Simulation summary

[r2SCAN on r2SCAN+rVV10 geometries] a free-standing (111) film of 6 cation layers cut from monoclinic (P21/c) Hf0.5Zr0.5O2, Hf and Zr in alternate planes, bare, doped with 2 N for O and 1 O vacancy per 49 Å² cell, dopants in the outermost cation layer (remark: not checked against measurements): solution energy (taking up NH3 and giving off H2O) = 2.690 eV per N, change on doping in the vacuum-level step (face near the dopants minus far face) = -0.78 eV